DFT results

r2SCAN+rVV10 gives the reaction PH3 → PH2* + H* (with the H going to the surface's O, opening one of the surface's Si-O bonds) on methyl-terminated amorphous SiO2 with residual OH (2.8 Si-CH3 and 1.4 OH per nm²), a model of SiOCH (1.45 nm² cell) (remark: one patch of a glass that a learned potential made; the slab may have a lower form) a q_Bader of the reacting Si atom at the transition state of 3.21 e, a q_Bader of the reacting O atom at the transition state of -1.56 e, a q_Bader of the reacting P atom at the transition state of 0.53 e and a q_Bader of the reacting H atom at the transition state of 0.54 e.